Calculated properties

With MACE-MPA-0 (machine-learned potential), we obtain for ZrSi in Cmmm (on the lattice of TiSi) a lowest zone-center optical phonon frequency (negative if imaginary) of 176.2 cm⁻¹.
Calculations on rutile FeF2 in P42/mnm (+2.25% shear strain between [110] and [001]) with MACE-MPA-0 (machine-learned potential) yield a lowest zone-center optical phonon frequency (negative if imaginary) of 71.56 cm⁻¹.
Calculations on anti-Ruddlesden-Popper Ca4Sb2O (ε_biax = -3% in the (001) plane, all other strains zero) with r²SCAN yield a lowest zone-center optical phonon frequency (negative if imaginary) of 71.10 cm⁻¹.
With revPBE, we obtain for NaNbS2 in P63/mmc a lowest zone-center optical phonon frequency (negative if imaginary) of 50.75 cm⁻¹.
Calculations on Lu3ZrSe4 in Pm-3m with PET-OMAD-S (machine-learned potential) yield a lowest zone-center optical phonon frequency (negative if imaginary) of -83.65 cm⁻¹.
With r²SCAN, we obtain for AgIn in C2/m a lowest zone-center optical phonon frequency (negative if imaginary) of 54.94 cm⁻¹.
With PET-OMat-S (machine-learned potential), we obtain for defect chalcopyrite ZnIn2Te4 (pressurized to 3 GPa) a lowest zone-center optical phonon frequency (negative if imaginary) of 47.55 cm⁻¹.
Calculations on D022 TiAl3 in I4/mmm (under uniaxial strain of -1.6% in the [110] direction) with EAM (force field) (remark: doubtful: it relaxed to a cell whose proportions differ from the given one's by over 8%) yield a lowest zone-center optical phonon frequency (negative if imaginary) of 157.9 cm⁻¹.
With rev-vdW-DF2, we obtain for monoclinic InSe in C2/m a lowest zone-center optical phonon frequency (negative if imaginary) of 51.47 cm⁻¹.
With MACE-MPA-0 (machine-learned potential), we obtain for KAgO in R3m a lowest zone-center optical phonon frequency (negative if imaginary) of 22.72 cm⁻¹.
Calculations on WMoS2Te2 in P-6m2 with rVV10 yield a lowest zone-center optical phonon frequency (negative if imaginary) of 24.25 cm⁻¹.
With GGA-PBEsol, we obtain for ordered Ge0.75Si0.25 in P3m1 (ε_biax = +1.5% in the (0001) plane, all other strains zero) a lowest zone-center optical phonon frequency (negative if imaginary) of 49.88 cm⁻¹.